Computed values

Within rev-vdW-DF2//r2SCAN+rVV10, the reaction O-H* + SiH4 → O-SiH3* + H2 (first ligand exchange) on silanol-terminated SiO2(101) in the α-cristobalite structure, α_OH = 4.9 OH/nm² (single silanols only) (1.63 nm² surface cell) (remark: not checked against measurements) is found to have an adsorption energy before reaction (negative if bound) of -0.20 eV, a net reaction energy including product desorption, from separated reactants to separated products of -0.83 eV, a product-complex energy relative to the separated reactants (products adsorbed, not yet desorbed) of -0.89 eV and a ΔE_des of the gaseous product of 0.06 eV.

The etch step (*Ge)GeCl3 + Cl(g) → *Ge• + GeCl4(g) (Cl• breaking the last Ge-Ge back bond; once the site has reacted with 2 Cl2) on Ge(100)-(2×1) surface with every surface dimer terminated by one Cl per atom (1.28 nm² surface cell) was studied in rev-vdW-DF2//r2SCAN+rVV10 (remark: not checked against measurements; includes the strain of a crowded layer; without the halogen atom's spin-orbit coupling), where its adsorption energy before reaction (negative if bound) equals -0.44 eV, its reaction energy ΔE = E(separated products) − E(separated reactants) equals -3.14 eV and its final-state energy before desorption, relative to the separated reactants equals -3.45 eV.

The reaction NH3(g) → NH2* + H* (dissociative adsorption; NH2 goes to the Ga rest atom and H to the Ga adatom) at an adatom and the nearest rest atom (bare Ga and bare Ga) on 2×2 Ga adatom structure of clean GaN(0001) (1.05 nm² surface cell) was studied in r2SCAN+rVV10 (remark: not checked against measurements), where its adsorption energy before reaction (negative if bound) equals -1.85 eV and its reaction energy from separated reactants to product equals -1.38 eV.

Within HSE06-D3(BJ)//r2SCAN+rVV10, the ligand transfer O* + SO2Cl2 → O-SO2Cl* + Cl*, which hands Cl to a top Hf atom (originally bonded to 5 O) on uncovered amorphous HfO2 surface (1.19 nm² surface cell) (remark: not checked against measurements; one patch of a glass that a learned potential made) is found to have an adsorption energy before reaction (negative if bound) of -1.12 eV, a reaction energy relative to the separated reactants of -3.31 eV and a reaction energy relative to the separated reactants, at the most favorable site found of -4.19 eV.

The reaction SiH3CH3(g) → SiH2CH3* + H* (dissociative adsorption) at the two atoms of the upper terrace's last dimer (bare Si and bare Si) on clean 2×1-reconstructed Si(001) surface containing rebonded SB steps (4.73 nm² surface cell) was studied in rev-vdW-DF2//r2SCAN+rVV10 (remark: not checked against measurements; a structure isn't fully relaxed; the steps were kept buckled, though a level form with spins is lower in some methods), where its adsorption energy before reaction (negative if bound) equals -0.37 eV.

Within ωB97M-V//r2SCAN+rVV10, the reaction SiH4(g) → SiH3* + H* (dissociative adsorption; SiH3 goes to the N atom and H to the Al atom) at two bonded surface atoms (bare Al and bare N) on clean AlN (10-10) (1.23 nm² surface cell) (remark: not checked against measurements) is found to have an adsorption energy before reaction (negative if bound) of -0.55 eV and a reaction energy from separated reactants to product of -2.61 eV.

Within r2SCAN+rVV10, the reaction RuCp2 → Ru(C5H5)* + C5H5* (dissociative adsorption) on O-precovered Ru(0001) (0.25 ML, hcp hollows, 2×2 overlayer) (1.01 nm² surface cell) (remark: not checked against measurements) is found to have an adsorption energy before reaction (negative if bound) of -1.10 eV, a reaction energy from separated reactants to product of -1.01 eV and a reaction energy relative to the separated reactants, product at the best site found of -2.25 eV.

Within HSE06-D3(BJ)//r2SCAN+rVV10, the reaction N-SiH3* + N → N-SiH2* + NH (hydrogen abstraction by a radical; following N-H* + SiH3(NiPr2) → N-SiH3* + HNiPr2; the grafted Si is bonded to one NH of the surface) on β-Si3N4(0001) (NH2: 6.0/nm², NH: 6.0/nm²) (1.50 nm² supercell) (remark: not checked against measurements; no other adsorption site was searched) is found to have a reactant adsorption energy (negative if bound) of -0.09 eV.

Within HSE06-D3(BJ)//r2SCAN+rVV10, the reaction O-H* + Hf(NEtMe)4 → O-Hf(NEtMe)3* + HNEtMe (first ligand exchange) on hydroxylated monoclinic ZrO2(001), with 7.5 bridging OH per nm² (1.07 nm² supercell) (remark: not checked against measurements) is found to have a reactant adsorption energy (negative if bound) of -2.48 eV, a reaction energy after byproduct desorption, relative to the separated reactants of -1.81 eV, an overall reaction energy at the most favourable site found (isolated reactants → isolated products) of -2.92 eV, a reaction energy ΔE from non-interacting reactants to adsorbed products, desorption not included of -2.69 eV and an energy required to desorb the gaseous product of 0.87 eV.

Within r2SCAN+rVV10, the reaction O-H* + HfCl4 → O-HfCl3* + HCl (first ligand exchange) on wurtzite-phase ZnO(0001) ALD starting surface with 5.6 bridging hydroxyls (OH) per nm² (1.08 nm² surface cell) (remark: not checked against measurements; a more strongly bound state lies off this path; the polar slab has an unscreened field) is found to have an adsorption energy before reaction (negative if bound) of -3.61 eV.

Within RPBE//r2SCAN+rVV10, the reaction CoCp(CO)2 → Co(C5H5)(CO)* + CO* (dissociative adsorption) on bare Mo(110) (1.12 nm² cell) (remark: not checked against measurements) is found to have an adsorption energy before reaction (negative if bound) of -2.06 eV, a reaction energy from separated reactants to product of -2.25 eV and a reaction energy relative to the separated reactants, product at the best site found of -2.48 eV.

The reaction Si2H6(g) → SiH3* + SiH3* (dissociative adsorption; SiH3 goes to the As atom and SiH3 to the Si atom) at the two atoms of one dimer (bare Si and bare As) on otherwise H-terminated Si(001)-(2×1) (2.36 nm² surface cell) was studied in HSE06-D3(BJ)//r2SCAN+rVV10 with a CCSD(T) cluster correction (remark: not checked against measurements), where its adsorption energy before reaction (negative if bound) equals -0.41 eV.